First-principles data

gaseous CF3CH2, name: 2,2,2-trifluoroethyl radical by ωB97X-D3(BJ) -> CH2 group charge (Hirshfeld) 0.07 e, Hirshfeld atomic charge of the C with no bonds to H 0.20 e, Hirshfeld charge on each F atom -0.09 e, CH2 group Hirshfeld spin population 0.86, Hirshfeld spin population on the C atom not bonded to H 0.07, spin population (Hirshfeld) of each fluorine atom 0.01
Ru(0001) with one hcp-bound O atom per four top-layer Ru atoms (2×2 periodicity), C atom (bonded to 2 H and 2 C) of intact adsorbed (2,4-dimethylpentadienyl)(ethylcyclopentadienyl)ruthenium, surface coverage 0.99 nm⁻² by RPBE ΔSCF on r²SCAN+rVV10 geometries (remark: its lab check passed, but had no case like this; the hole is probably overscreened in this small cell) -> C 1s binding energy (referenced to the Fermi level, calibrated to one measured line) 285.33 eV
F-substituted α-Al2O3(0001) (initially bare, 0.7 O replaced per nm², 2 F per replaced O), reaction O(surface) + 2 HF(g) → 2 F(surface) + H2O(g), lateral cell area of 1.37 nm² by rev-vdW-DF2//r²SCAN+rVV10 (remark: not checked against measurements) -> avg. reaction energy, zero to current coverage -2.47 eV
aqueous cleavage of the Si-Si bond of Si(OH)-Si at a corner of a ten-atom cage cut from silicon and capped with H, as on a (111) face (a cluster model of silicon) by HF, plus 3 explicit H2O, etchant conc. 1 M, proceeding associatively by ωB97M-V/SMD//B3LYP-D4 (remark: this method missed its lab check; no saddle was found, so a constrained structure stands in for it) -> free energy of the Si–Si cleavage transition state TS2 at 25 °C relative to the reactants at infinite separation 86.8 kJ/mol
AlN(0001) with co-adsorbed H on surrounding sites, reaction Al(CH3)3(g) + NH2* → NH(Al(CH3)2)* + CH4(g) (exchange with a surface group; the two bonds swap partners) at a surface Al atom, θ_H = 0.75 ML, neighbouring Al site occupied by H, cell area 1.00 nm² by r²SCAN+rVV10 (remark: not checked against measurements; the surface rearranged as it relaxed) -> energy of the separated products relative to the separated reactants -1.70 eV
Ta3B4 in Immm, no. 71, cell setting with a < b < c by r²SCAN + Boltzmann transport with electron-phonon scattering (remark: this method missed its lab check) -> electrical resistivity due to phonon scattering at 295 K, current along a 7.64 μΩ·cm, electrical resistivity due to phonon scattering at 295 K, current along b 10.1 μΩ·cm, c-axis phonon-limited resistivity at 295 K 11.2 μΩ·cm, 295 K lattice-scattering resistivity ρ_ph (harmonic mean over the three principal axes) 9.40 μΩ·cm, λ_mfp at 295 K, from ρλ/ρ_e-ph 11.3 nm
bimolecular gas-phase exchange Rh(CH2CHCH2)(CO)2 + AlCl3 → RhCl(CO)2 + Al(CH2CHCH2)Cl2 by ωB97X-D3(BJ) -> length of the newly formed Rh–Cl bond in the first product 2.24 Å, MBO(Rh–Cl) for the new bond in the first product 0.84, Hirshfeld charge of Rh in the first product 0.27 e, interatomic distance R(Al-C) of the newly created bond in the second product 1.94 Å, Mayer bond order (MBO) of the newly formed Al–C bond in the second product 1.52, partial atomic charge of aluminum in the second product (Hirshfeld method) 0.48 e
silylation channel of the gas-phase CuCl + Si2H6 reaction leading to Cu(SiH3) + SiH3Cl by transition-state theory with Eckart tunneling on r²SCAN-D4//ωB97X-D3(BJ) (remark: not checked against measurements; overstated, as the saddle lies below the reactants) -> log₁₀ of the second-order rate constant (cm³ molecule⁻¹ s⁻¹) in the infinite-pressure limit at 100 °C -9.4, log₁₀ of the second-order rate constant (cm³ molecule⁻¹ s⁻¹) in the infinite-pressure limit at 200 °C -9.4, log₁₀ of the second-order rate constant (cm³ molecule⁻¹ s⁻¹) in the infinite-pressure limit at 300 °C -9.4, log₁₀ of the second-order rate constant (cm³ molecule⁻¹ s⁻¹) in the infinite-pressure limit at 400 °C -9.3